DFT results

1. Sr2Rh5Ge4 in Fmmm, neutral germanium vacancy (V(Ge)), 33-atom cell, from the pure elements: r2SCAN+SOC (remark: doubtful: it includes the strain energy of another functional's geometry) E_form 2.49 eV
2. ordered Hf0.25Ti0.75O2 in Cm, neutral oxygen vacancy (V(O)) (site 3 of 8), 36-atom cell, from the pure elements: DFT-r2SCAN E_form 5.50 eV
3. Ga4PAsSb2 in R3m, neutral As-on-Ga antisite (next to 3 P and 1 Sb), 32-atom cell, from the pure elements: vdW-DF-cx (remark: doubtful: it includes the strain energy of another functional's geometry) E_form 1.71 eV
4. ZrIrPt2 in P4/mmm, neutral platinum vacancy (V(Pt)), 32-atom cell, from the pure elements: PET-OMat-S (machine-learned potential) E_form 2.51 eV
5. Y2GaSi2 in P4/mbm, neutral silicon antisite on the gallium site (Si(Ga)), 30-atom cell, from the pure elements: DFT-PBEsol E_form 0.40 eV
6. RhAu2Zn3 in P4/mmm, neutral Zn vacancy (14-fold site), 24-atom cell, from the pure elements: PET-OMAD-S (machine-learned potential) E_form 0.86 eV
7. IrPt7 in Fm-3m, neutral platinum vacancy (V(Pt)) (next to 2 Ir and 10 Pt), 32-atom cell, Ir-rich: DFT-PBEsol E_form 1.09 eV
8. ScZr3Sn2 in P-4m2, neutral interstitial carbon atom (C(i)), 24-atom cell, from the pure elements: SevenNet-l3i5 (machine-learned potential) E_form -1.06 eV
9. In6NPAs4 in C2, neutral In vacancy (site 2 of 3), 36-atom cell, from the pure elements: PET-OMAD-S (machine-learned potential) E_form 3.13 eV
10. TlCuHfSe3 in Cmcm, neutral hafnium self-interstitial (Hf(i)), 36-atom cell, from the pure elements: DFT-PBEsol E_form 1.32 eV
11. Mg2Pt5Cu in I4/mmm, neutral copper antisite on the magnesium site (Cu(Mg)), 32-atom cell, from the pure elements: DFT-PBEsol E_form 1.77 eV
12. SrMg11Pt in P-1, neutral platinum antisite on the magnesium site (Pt(Mg)) (next to 8 Mg and 2 Pt), 26-atom cell, from the pure elements: vdW-DF-cx (remark: doubtful: it includes the strain energy of another functional's geometry) E_form -1.47 eV
13. Mg3Zr in P63/mmc, neutral Zr vacancy, 24-atom cell, Zr-rich: rSCAN (remark: doubtful: it includes the strain energy of another functional's geometry) E_form 1.01 eV
14. LiMnO2 in Fddd, neutral oxygen vacancy (V(O)), 32-atom cell, from the pure elements: DFT-r2SCAN E_form 4.31 eV
15. MgZrPdCu in F-43m, neutral palladium antisite on the magnesium site (Pd(Mg)), 32-atom cell, from the pure elements: DFT-r2SCAN E_form 0.08 eV
16. Zr8Ga4CN3 in P-3m1, neutral Ga-on-Zr antisite (site 3 of 4), 48-atom cell, from the pure elements: DFT (LDA) (remark: doubtful: it includes the strain energy of another functional's geometry) E_form 3.11 eV